DFT results

| Formula | Space group | System | Theory | Remark | Result |
|---|---|---|---|---|---|
| *CH2CH → *CH2C + *H on NiAl(100) (Al-terminated) | - | - | optB88-vdW//rev-vdW-DF2 | the same calculation in rev-vdW-DF2 missed its lab check | activation barrier from the adsorbed reactant 1.47 eV |
| Al_3 on F-terminated TiN(111), F filling every site of the next N layer | - | most stable configuration found, no reaction with the surface | PBEsol | the same calculation in r2SCAN+rVV10 missed its lab check; rests on an intact structure that is metastable against reacting with the surface; an idealized termination | energy per atom relative to the bulk metal 2.20 eV; binding energy per atom against free atoms (positive if bound) 1.61 eV |
| the reaction N2H4* → NH2NH* + H* on Ru(0001) precovered with 1.9 (MeCp) per nm² | - | 1.59 nm² cell | harmonic transition-state theory on optB88-vdW//rev-vdW-DF2 | the same calculation in rev-vdW-DF2 missed its lab check on clean surfaces' barriers; any barrier to entering the layer is left out | log10 of the reaction probability per collision from the gas (300 °C, if the layer doesn't block it) 0.0 |
| monoclinic hafnium dioxide | P21/c, #14 | complex of a C-on-O substitution and a S-on-O substitution, charge -1, spin 1/2, on the O site with 4 Hf at a mean 2.20 Å and the O site with 3 Hf at a mean 2.08 Å, about C1 symmetry, nucleus: S with 4 Hf at 2.37 to 3.02 Å, 1 C at 2.39 Å and 1 O at 2.70 Å, part of the defect, 2.39 Å from the atom with the most spin | HSE06 | this charge is never the stable one; the sign means little, as η is near 1 | quadrupole coupling eQVzz/h of ³³S 12.1 MHz; field-gradient asymmetry η 0.98 |
| hydroxylated monoclinic ZrO2(-111), with 4.5 bridging OH per nm² | - | C atom (in CH3AlCl; bonded to 3 H and Al) of the adsorbed product of the step O-H* + AlMe2Cl → O-AlMeCl* + CH4, coverage 0.75 per nm² | r2SCAN ΔSCF on r2SCAN+rVV10 geometries | not checked against measurements; the product may have lower forms | core-level C 1s binding-energy shift (relative to C bonded to 3 H and Al in gaseous AlMe2Cl) -1.70 eV; initial-state part of the C 1s shift (relative to C bonded to 3 H and Al in gaseous AlMe2Cl) -0.55 eV; final-state (screening) part of the C 1s shift (relative to C bonded to 3 H and Al in gaseous AlMe2Cl) -1.15 eV |
| the reaction CHCHCHCHCHCHO* → CHCHCCHCHCHO* + H* on Rh(100) | - | - | RPBE//rev-vdW-DF2 | not checked against measurements | reaction energy (each species adsorbed separately) 0.11 eV |
| reaction Si3H8* → SiH3SiHSiH3* + H* on Co/Si-terminated CoSi(100) precovered with 1.9 (EtCp) per nm² | - | simulation cell of 1.56 nm² in the surface plane | optB88-vdW//rev-vdW-DF2 | not checked against measurements; it may split as it lands | reaction energy (each species adsorbed separately) -0.34 eV |
| amorphous Ga-Zn-O with Ga:Zn = 1:5 | - | O atom (bonded to 4 Zn at 1.96 to 2.05 Å) (the lower in coupling of 2 such), quenched sample no. 6, free of defects | LAK on r2SCAN geometries | such values missed their lab check; a learned potential made the glass; the sign means little, as η is near 1 | quadrupole coupling C_Q of ¹⁷O -2.04 MHz |
| ordered In0.25Al0.75P | P-43m, #215 | Sn-on-P substitution, ordered alloy | HSE06 | a charge may not be stable; not checked against measurements | highest stable charge 2 e |
| the reaction MoOCl3* → MoCl3* + O* on Si-terminated Mo5Si3(110) | - | - | harmonic transition-state theory on RPBE//rev-vdW-DF2 | the barrier may be far too high, as the path may not begin at the reactant's lowest pose | log10 of the backward rate constant in s⁻¹ (300 °C, per site at unit coverages) -3.2; log10 of the reaction probability per collision from the gas (300 °C) -0.1 |
| α-cristobalite SiO2(101) with 4.9 single silanols per nm² | - | reaction O-VO(OiPr)2* + H2O → O-VO(OH)(OiPr)* + iPrOH (co-reactant's ligand exchange; following O-H* + VO(OiPr)3 → O-VO(OiPr)2* + iPrOH; the grafted V is bonded to one O of the surface), 1.63 nm² cell | transition-state theory on r2SCAN+rVV10 | this method missed its lab check on barriers; the products lie above the transition state; the reference surface relaxed to a lower form | log10 of the rate constant of crossing the barrier in s⁻¹ (from the adsorbed state, 300 °C) 6.7; log10 of the rate constant of crossing the barrier in s⁻¹ (from the adsorbed state, 400 °C) 7.4 |
| non-defective N atom near the Si3N4/Si(001) interface | - | 2.0 Å into the amorphous Si3N4 from interface 2, total charge +1, reaction: H in a bond of the channel → H on the interface's N | r2SCAN | one path at one site in one model; not checked against measurements | forward barrier 2.02 eV; reverse barrier 1.72 eV; reaction energy (final less initial state) 0.29 eV |
| Si dangling bond back-bonded to two Si and one O near the HfSiO4/Si(001) interface | - | 0.7 Å into the Si from interface 1, the upper (001) face of Si against HfSiO4, total charge +1, reaction: Si-H + H in a bond of the channel → bare Si + H2 | HISS + transition-state theory with a kT/h prefactor | one path at one site in one model; the reactants have a lower arrangement; the same calculation in HSE06 missed its lab check | log10 of the zero-point-corrected forward rate per second (at 125 °C) -0.2; log10 of the zero-point-corrected forward rate per second (at 400 °C) 5.4 |
| m-HfO2 (space group P21/c) with substitutional La at 3.12% and Y at 3.12% of cation sites plus charge-compensating vacancies at 1.56% of O sites | - | fully relaxed, single Hf30LaYO63 SQS | r2SCAN | not checked against measurements | shortest edge of the pseudocubic cell 5.136 Å; middle edge of the pseudocubic cell 5.209 Å; longest edge of the pseudocubic cell 5.314 Å |
| interstitial H near the interface of SiO2 on relaxed Si0.25Ge0.75(001) | - | 1.2 Å into the amorphous SiO2 from interface 2, bonded to 1 Ge at charge +1, bonded to 1 Si at charge -1 | TASK | one site in one model; its rebonding leaves an atom further out short of a bond; its depth differs with its charge; the same calculation in HSE06 missed its lab check | effective correlation energy U (charge 0) 0.05 eV |
| reaction Hf(CH3)2Cp2* → Hf(CH3)Cp2* + CH3* on Si-terminated HfSi(210) (axes b < c < a) | - | - | RPBE//rev-vdW-DF2 | this method puts whole depositions too far uphill | reaction energy (each species adsorbed separately) 0.73 eV |
| amorphous mixed oxide of indium, gallium and zinc in the atomic proportions 3:1:1 | - | O atom (neighbours Zn at 1.88 Å (which has 4 O), In at 2.10 Å (5 O), In at 2.14 Å (6 O); 2.38 Å from the defect) at an O vacancy with one H 3.4 Å away (charge -1; as H on metal; the missing O was bonded to 2 In, 1 Ga and 1 Zn; the metals nearest to the vacant site are In at 1.9 Å, In at 1.9 Å, In at 2.5 Å, Zn at 2.5 Å and Ga at 3.3 Å) | LAK on r2SCAN geometries | such values missed their lab check; a learned potential made the glass; metals trap two of the electrons, and in HSE06 such forms are almost never as stable as charge +1 | quadrupole coupling C_Q of ¹⁷O 5.24 MHz; field-gradient asymmetry η 0.40 |
| Hf at the coincidence interface of Cu(111) with two sheets of graphene | - | substituting on the most compressed Cu site, one solute atom per 0.66 nm², matched at 12:13 surface cells, rotated by 16.1°, graphene strained by -1.5% and -1.5% | r2SCAN+rVV10 | not checked against measurements; an idealized interface, with no sites tried inside the graphene | segregation energy from a substitutional site in bulk Cu (negative if bound) -0.06 eV |
| bare Ir(111) surface | - | ordered monolayer of the phosphonic acid C12H27O3P (R-PO(OH)2 → RPO3* + H2, R = dodecyl) | r2SCAN+rVV10 on rev-vdW-DF2 geometries | this kind of calculation missed its lab check | packing density with the lowest energy per molecule (out of 3.93, 4.49 and 5.24) 4.49 molecules/nm² |
| corundum (aluminium oxide) | - | Ir-on-Al substitution, charge -1, spin 1/2, about C1 symmetry, nucleus: Ir with 6 O at 2.04 to 2.27 Å, part of the defect and with the most spin | HSE06 | transition-metal guests' couplings missed their lab check; much of the isotropic part may be the PAW potential's error; the PAW potential made test molecules' isotropic parts too large; the orbital term is left out, and may be large; the isotropic part lacks core polarization; in a test radical the isotropic part was over 25% off the all-electron value | principal ¹⁹³Ir hyperfine value (smallest in size) 29.9 MHz; principal ¹⁹³Ir hyperfine value (middle in size) -32.6 MHz; principal ¹⁹³Ir hyperfine value (largest in size) -34.2 MHz |
| amorphous In-Zn-O with In:Zn = 1:2 | - | O atom (bonded to 1 In and 3 Zn; 3.37 Å from the defect) at interstitial H (charge -1; as H on metal; nearest metals Zn at 1.6 Å, Zn at 1.8 Å, Zn at 2.5 Å, In at 2.9 Å and Zn at 3.3 Å) | HSE06 on r2SCAN geometries | such values missed their lab check; a learned potential made the glass; usually not the lowest form at this charge | quadrupole coupling C_Q of ¹⁷O -3.13 MHz |
| the product complex of the gas-phase ligand exchange TaF5 + Ga(CH3)3 → Ta(CH3)F4 + Ga(CH3)2F | - | singlet | r2SCAN-D4//ωB97X-D3(BJ) | not checked against measurements | enthalpy at 298 K relative to the separated reactants -92.8 kJ/mol |
| non-polar orthorhombic HfO2 (space group Pbcn) co-doped with 3.12 cat.% Ca and 6.25 cat.% Ta | - | fully relaxed, single Hf29Ta2CaO64 SQS | LDA | not checked against measurements | shortest edge of the pseudocubic cell 4.879 Å; middle edge of the pseudocubic cell 5.150 Å; longest edge of the pseudocubic cell 5.651 Å |
| amorphous Ga-Zn oxide (Ga:Zn = 1:2) | - | O atom (of a hydroxyl; neighbours Ga at 1.99 Å (which has 3 O), Zn at 2.01 Å (4 O), Zn at 2.08 Å (4 O); H at 1.033 Å; 1.03 Å from the defect) at interstitial H (charge -1; as a hydroxyl; nearest metals Ga at 2.4 Å, Zn at 2.5 Å, Zn at 2.5 Å, Zn at 2.7 Å and Zn at 2.7 Å) | HSE06 on r2SCAN geometries | such values missed their lab check; a learned potential made the glass; metals trap two of the electrons, and in HSE06 such forms are almost never as stable as charge +1; includes a lasting rearrangement of the glass | quadrupole coupling C_Q of ¹⁷O 2.83 MHz; field-gradient asymmetry η 0.61 |